Computed values

Task: estimate the DFT (PBE) result for tetragonal CoAgO2 (space group P4/mmm) (under 4 GPa) (remark: not the ground state).
Answer: magnetic moment per atom 0.76 μ_B/atom